Simulation summary

formula & symmetry & theory & remark & result \\
\hline
Mn₆NiAl & Pm3̄ & PET-OMat-S (machine-learned potential) & without LO-TO splitting & highest-frequency Γ mode without LO–TO splitting 419 1/cm \\
K₂NaSbO₄ & I4̄ & DFT (PBEsol) & - & B_0 30 GPa \\
CoRh₆Ni & I4/mmm & PET-OMat-S (machine-learned potential) & - & formation enthalpy 0.05 eV atom⁻¹ \\
Ti₃Pt₃Ge₂Si & Imm2 & HSE06 hybrid DFT & - & theoretical smallest valence-to-conduction band gap at the same k-point 1.808 eV \\